{"compound": "Pd(111) with one Pd atom 4.5 Å below the surface replaced by Rh", "method": "rev-vdW-DF2", "h_Rh above the clean-surface top atomic plane [Å]": -4.51, "displacement Δr of Rh from its nominal lattice site [Å]": 0.00, "distance between Rh and the closest Pd atom [Å]": 2.73, "q_Bader(Rh) [e]": 0.11, "largest host-lattice atomic displacement u_max [Å]": 0.03}
{"compound": "Ru(0001) with one Ru atom 4.2 Å below the surface replaced by Rh", "method": "rev-vdW-DF2", "h_Rh above the clean-surface top atomic plane [Å]": -4.20, "displacement Δr of Rh from its nominal lattice site [Å]": 0.01, "distance between Rh and the closest Ru atom [Å]": 2.66, "q_Bader(Rh) [e]": -0.21, "largest host-lattice atomic displacement u_max [Å]": 0.02}